Calculations on a Ga atom (neighbours O at 1.81, 1.85 and 1.93 Å; H at 1.57 Å; nearest metal Ga at 3.08 Å; 1.57 Å from the defect) at an O vacancy holding one H (charge -1; as H on metal; the missing O was bonded to 2 Ga and 1 Zn; nearest metals Zn at 1.6 Å, Ga at 1.7 Å, Ga at 1.9 Å, Ga at 3.2 Å and Ga at 3.2 Å) in amorphous indium gallium zinc oxide with an atomic ratio of In:Ga:Zn = 1:4:1 with LAK on r2SCAN geometries (remark: such values missed their lab check; a learned potential made the glass; metals trap two of the electrons, and in HSE06 such forms are almost never as stable as charge +1) yield a C_Q(⁷¹Ga) of 28.5 MHz and a η_Q of 0.26.

With r2SCAN+rVV10//rev-vdW-DF2, we obtain for CH₂CCHCHCHCHCC(ads) → CCHCHCHCHCC(ads) + CH₂(ads) on Al/Cu-terminated θ CuAl₂(101) (remark: the same calculation in rev-vdW-DF2 missed its lab check; a much lower path may exist) a forward barrier E_a,fwd, referenced to the adsorbed reactant of 1.60 eV.

Calculations on Se on O's site in alpha-Al2O3 (space group R-3c) (charge +1, spin 1/2, about C2 symmetry, nucleus: Al with 5 O at 1.76 to 2.12 Å and 1 Se at 2.33 Å, 2.33 Å from the atom with the most spin, mean of 2 alike) with r2SCAN on HSE06 geometries (remark: this charge is never the stable one; the isotropic part lacks core polarization) yield a ²⁷Al Fermi contact coupling A_iso of 10.1 MHz and a ²⁷Al dipolar hyperfine coupling b (A_∥ = a_iso + 2b) of 3.30 MHz.

Calculations on the etch step (*Si)3SiBr + HCl(g) → (*Si)2SiBrCl + *SiH (HCl breaking the Si-Si back bond) on Si(111), with one H on each top Si atom (1.15 nm² cell) with transition-state theory on HSE06-D3(BJ)//r2SCAN+rVV10 (remark: r2SCAN+rVV10 missed its lab check on barriers; a higher saddle may lie on the way; a lower path may exist; other bonds change too) yield a base-10 logarithm of the reaction rate in s⁻¹ per unoccupied site, starting from the gaseous reactant at 1 Torr and 25 °C of -30.4, a base-10 logarithm of the reaction rate in s⁻¹ per unoccupied site, starting from the gaseous reactant at 1 Torr and 250 °C of -16.2, a base-10 logarithm of the reaction rate in s⁻¹ per unoccupied site, starting from the gaseous reactant at 1 Torr and 600 °C of -8.5, a log10 of the rate constant in s⁻¹ for reaction from the adsorbed state at 25 °C of -24.8 and a log10 of the rate constant in s⁻¹ for reaction from the adsorbed state at 250 °C of -9.2.

Calculations on an O atom (neighbours Ga at 1.89 Å (which has 4 O), Ga at 1.93 Å (4 O), Ga at 1.98 Å (4 O); 2.02 Å from the defect) at an O vacancy (charge +2; the missing O was bonded to 3 Ga; nearest metals Ga at 2.3 Å, Ga at 2.3 Å, Ga at 2.5 Å, Ga at 3.1 Å and Ga at 3.1 Å) in Ga₂O₃ in the amorphous phase (broadening = 1 eV, energy calibrated to expt. ZnO peak) with r2SCAN with a full core hole (remark: such values missed their lab check; a learned potential made the glass) yield an O K-edge absorption onset at a cross section of 0.25 Mb of 532.78 eV, an intensity-weighted mean energy of the O K-edge absorption (528–548 eV) of 538.47 eV, a X-ray absorption peak energy E_p (O K edge, 1st of 3 peaks) of 534.2 eV, an O K-edge NEXAFS peak energy (2nd peak out of 3) of 537.7 eV and an O K-edge absorption peak energy (3rd of 3 peaks) of 544.2 eV.

Calculations on SiC (space group P6₃mc) (wurtzite, uniaxial tension along [0001], all other stress components relaxed) with HSE06 on r2SCAN geometries (remark: on a coarse k-mesh that may miss the band edges) yield a bandgap at the r2SCAN peak stress of 3.18 eV.

With r2SCAN+rVV10, we obtain for a single Cl adatom on bare α-quartz SiO2(0001), closed by siloxane bridges a nearest O neighbor distance in the transition-state geometry of the most favorable hop of 3.10 Å, a vertical distance above the clean surface's outermost atom at the saddle of the minimum-barrier hop of 2.64 Å, a Bader partial charge at the lowest-barrier hop's transition state of -0.02 e and a magnitude of the adatom's Hirshfeld spin moment at the transition state of the lowest-barrier hop of 0.95 μ_B.

With HSE06, we obtain for C on B's site next to C on N's site in BN (space group F-43m) (charge +1, spin 1/2, about Cs symmetry, nucleus: C with 1 C at 1.50 Å and 3 N at 1.51 to 1.52 Å, part of the defect, 1.5 Å from the atom with the most spin) a ¹³C Fermi contact term a of -16.6 MHz, a ¹³C anisotropic hyperfine parameter b (A∥ = a + 2b) of 0.74 MHz, a Voronoi atomic spin population ρ of -0.005 electrons, a net s-electron spin within the atom's projector augmented-wave sphere of -0.003 electrons and a p-orbital spin population in the atom's PAW sphere of -0.010 electrons.

With r2SCAN, we obtain for a freestanding 3.11-nm-thick (111)-oriented thin film of Ir (space group Fm3̄m) (thickness: 14 atomic layers, adsorbate: N (ordered, top side only), coverage: 7.8 atoms/nm²) (remark: not checked against measurements; the adsorbed layer is unstable against desorbing as molecules) a surface binding energy per adsorbed N atom with respect to ½ N₂ (negative if favourable, not ZPE-corrected) of 0.25 eV.

With HISS, we obtain for a Ge dangling bond (backed by three Ge) near the interface of GeO2 on Ge(001) (1.5 Å into the Ge from interface 2, total charge 0, reaction: Ge• + NH3 → Ge-NH2 + H) (remark: one path at one site in one model; the bonds that change differ from those named; the released atom ends up bonded, not free; not checked against measurements) an E_a,fwd of 1.30 eV.

Calculations on the reaction Ru(CH2CHCH2)2(cod)* → Ru(CH2CHCH2)(CH2CHCH)(cod)* + H* on Ru(0001) precovered with 7.5 NH per nm² (1.59 nm² cell, cod: 1,5-cyclooctadiene) with harmonic transition-state theory on rev-vdW-DF2 (remark: this method missed its lab check on clean surfaces' barriers; the layer has a lower arrangement that the search missed; any barrier to entering the layer is left out; may be too fast, as any rise to the separated fragments isn't counted) yield a log10 of the reactive sticking probability at 300 °C, assuming no blocking by the layer of 0.0.

Calculations on gaseous Ta(O)Me (name: methyloxotantalum) with PBE0-D3(BJ)//ωB97X-D3(BJ) (remark: not checked against measurements; lacks much of the ion's spin-orbit lowering) yield an electron affinity (adiabatic) of 1.17 eV.